1. hydroxylated α-cristobalite SiO2(101) (single silanols, 4.9 OH/nm²), band of the C-C stretch of CH bonded to two C and Ir (mixed with the scissor of CH2 bonded to two C; bend of CH bonded to two C and Ir; one mode per cell) at the reacting site after the step O-H* + Ir(MeCp)(chd) → O-Ir(chd)* + MeCpH (chd = 1,3-cyclohexadiene), 1.6 nm² surface cell: r²SCAN+rVV10 (remark: such values missed their lab check in r2SCAN+rVV10; the product may have lower forms) harmonic wavenumber 1457 cm-1